DFT results

- wurtzite GaN, arsenic dopant on a nitrogen site neighboring a beryllium dopant on a gallium site, charge 0, spin 1/2, about Cs symmetry, nucleus: Ga with 3 N at 1.92 to 1.93 Å and 1 As at 2.30 Å, 2.3 Å from the atom with the most spin: hybrid DFT (HSE06) nuclear quadrupole coupling constant (NQCC) of gallium-69 14.9 MHz, EFG asymmetry parameter η 0.44, ∫(ρ↑ − ρ↓) dV over the atom's Voronoi cell 0.016 electrons, integrated s spin density inside the atomic PAW sphere -0.002 electrons, atomic p spin population ρ_p (PAW sphere) 0.003 electrons, N_d↑ − N_d↓ in the atom's PAW sphere 0.005 electrons